First-principles data

Compound, Symmetry, Functional, Modulus of elasticity in shear [GPa], Young's modulus [GPa]
BiPaSb, No. 129, r2SCAN+rVV10, 43, 109
mercury(I) oxide (Hg2O), No. 14, r2SCAN+rVV10, 13, 34